crystal	space group	case	functional	remark	heat of formation [eV atom⁻¹]	expt.
SnSi4Ge4C	Cm, #8	-	mBEEF	doubtful: it includes the strain energy of another functional's geometry	0.22	-
Mg2CuAl	P63/mmc, #194	-	r2SCAN-L	doubtful: it includes the strain energy of another functional's geometry	-0.09	-
Bi2Ge2O7	C2/m	-	r2SCAN+D3(BJ)	-	-1.61	-
Co8P8Te5Se3	P1, #1	-	r2SCAN	-	-0.35	-
MnS2O6F2	P-3, #147	nanosheet, 1 layer	r2SCAN+D3(BJ)	-	-1.77	-
Ca2GaGeAs	P21/m, #11	-	LDA	-	-0.73	-
ZnCd4S5	I-4, #82	-	PBEsol	-	-0.65	-
PbGe3Te12	I4/mmm, #139	-	PBEsol	-	-0.03	-
Sc3Zr3MnSb2	P-62m, #189	-	optB88-vdW	doubtful: it includes the strain energy of another functional's geometry	-0.51	-
CsInBr3	P-1, #2	-	HSE06	-	-1.43	-
GaTeSiAs	P3m1, #156	nanosheet, 1 layer	r2SCAN+D3(BJ)	-	-0.12	-
BaCa3Se4	P4/mmm, #123	-	HSE06	-	-2.16	-
V5Pt4Pd	P4/mmm, #123	-	HSE06	doubtful: it includes the strain energy of another functional's geometry	-0.59	-
Ta4InSe4S4	F-43m, #216	-	HSE06	doubtful: it includes the strain energy of another functional's geometry	-0.99	-
BaZn2AlSn	I4mm	-	rev-vdW-DF2	doubtful: it includes the strain energy of another functional's geometry	-0.37	-
MgScIr2Ga2	P-3m1	-	HSE06	doubtful: it includes the strain energy of another functional's geometry	-0.73	-
Sn4Ge6SiC	Cm, #8	-	optB86b-vdW	doubtful: it includes the strain energy of another functional's geometry	0.24	-
Ta2Cr3Fe	R-3m, #166	-	AM05	doubtful: it includes the strain energy of another functional's geometry	-0.13	-
Sc5GeSe3S2	Cm	-	LDA	doubtful: it includes the strain energy of another functional's geometry	-1.78	-
YPtAl	Pnma, #62	-	MACE-MPA-0 (machine-learned potential)	-	-1.17	-
TaPtS2Se2	Cm, #8	-	r2SCAN+D3(BJ)	-	-0.71	-
Sc2S3	R-3c, #167	-	r2SCAN	-	-2.20	Sc2S3 (Fddd): formation enthalpy -1171.5 kJ/mol (298 K)
BaPtGaPbGe	Aem2, #39	-	PBEsol	-	-0.61	-
Zr2O	P42/mnm, #136	-	SevenNet-0 (machine-learned potential)	doubtful: it relaxed to a cell whose proportions differ from the given one's by over 8%	-1.77	-
HfZr2Ti2N5	Immm, #71	-	r2SCAN	-	-1.89	-
Au4In2SnSb	I4/mmm, #139	-	HSE06	doubtful: it includes the strain energy of another functional's geometry	-0.08	-
Ca2PdPtO6	P312	-	optB88-vdW	doubtful: it includes the strain energy of another functional's geometry	-1.77	-
LaScNi2Ga2	P-3m1, #164	-	PBEsol	-	-0.62	-
CaIr2SiGe	P4/nmm, #129	-	HSE06	doubtful: it includes the strain energy of another functional's geometry	-0.87	-
ZrTeSe4	P2/m, #10	nanosheet, 1 layer	r2SCAN+D3(BJ)	-	-0.69	-
CsRbSrSn2S4	Cm, #8	-	HSE06	-	-1.15	-
BaAl2Ga2O7	P63/m, #176	-	HSE06	-	-2.65	-